Calculated properties

Crystal; Space group; System; Theory; Remark; Lattice thermal conductivity reduction at 300 K [%]; Excess thermal resistivity at 300 K [m K/kW]
4H-SiC; P63mc, No. 186; substitutional Cu on the Si site (Cu_Si), 4H polytype, hexagonal (h) Si site, neutral, 3 unpaired electrons, 1e20 defects/cm³, averaged over directions; HSE06 (partly with r2SCAN force constants) + T-matrix and Boltzmann transport; "the same calculation in r2SCAN missed its lab check; leaves out scattering by the defect's spin or reorientation; from a small supercell, whose images affect the defect strongly"; 57; 2.8